When potassium copper fluoride (KCuF₆) in R-3m is calculated with r2SCAN meta-GGA, the distance to the next valence band is 0.00 eV.
When CsVH₂Cl₈ in C2/m is calculated with r2SCAN+rVV10, the distance to the next valence band is 0.06 eV.
We ran r2SCAN meta-GGA on barium calcium fluoride (BaCaF₄) in P4/mmm and found that its distance to the next valence band is 0.04 eV.
When Sn₂Sb₂Te₅ in P-3m1 is calculated with r2SCAN+rVV10, the distance to the next valence band is 0.48 eV.
We ran r2SCAN+rVV10 on Na2BaH4 in Cmcm and found that its distance to the next valence band is 0.00 eV.
When Ca2NbO3N in Cmc21 is calculated with r2SCAN meta-GGA, the distance to the next valence band is 0.00 eV.
When francium gallium selenide (FrGaSe₂) in C2/c is calculated with r2SCAN+rVV10, the distance to the next valence band is 0.08 eV.
We ran r2SCAN+rVV10 on potassium gallium antimonide (KGaSb₄) in Pnma and found that its distance to the next valence band is 0.02 eV.
When C₂₇H₃₃N₃O₅ in P1 is calculated with r2SCAN+rVV10, the distance to the next valence band is 1.02 eV.
We ran r2SCAN+rVV10 on TbTmH₂Br₄ in P-6m2 and found that its distance to the next valence band is 0.32 eV.
We ran r2SCAN meta-GGA on lithium dysprosium erbium selenide (Li₃Dy₂ErSe₆) in C2/m and found that its distance to the next valence band is 0.00 eV.
We ran r2SCAN meta-GGA on lithium phosphide (Li₃P₁₁) in Cm and found that its distance to the next valence band is 0.46 eV.
When NdOI in P4/nmm is calculated with r2SCAN+rVV10, the distance to the next valence band is 0.00 eV.
We ran r2SCAN meta-GGA on rubidium tin fluoride (Rb₂SnF₈) in C2/m and found that its distance to the next valence band is 0.00 eV.
When La₂ONBr in C2/m is calculated with r2SCAN meta-GGA, the distance to the next valence band is 0.10 eV.
When Ca₃P₂S₈ in P-3m1 is calculated with r2SCAN meta-GGA, the distance to the next valence band is 0.33 eV.
We ran r2SCAN+rVV10 on rubidium silver copper iodide (RbAgCu₂I₄) in I222 and found that its distance to the next valence band is 0.54 eV.
We ran r2SCAN+rVV10 on GaTeSe₂ in P1 and found that its distance to the next valence band is 0.24 eV.
We ran r2SCAN+rVV10 on Ba₂SeS in R3m and found that its distance to the next valence band is 0.11 eV.
When YAuGeTe₃ in P2₁/m is calculated with r2SCAN+rVV10, the distance to the next valence band is 0.01 eV.
We ran r2SCAN+rVV10 on C₁₆H₉NO₆ in Pc and found that its distance to the next valence band is 0.00 eV.
When BaAlSbS₄ in P2₁/m is calculated with r2SCAN+rVV10, the distance to the next valence band is 0.01 eV.
When C₁₄H₃₂N₂O₈P₂ in P-1 is calculated with r2SCAN+rVV10, the distance to the next valence band is 0.02 eV.
We ran r2SCAN+rVV10 on sodium thallium indium chloride (NaTl₃In₂Cl₆) in C2/m and found that its distance to the next valence band is 0.40 eV.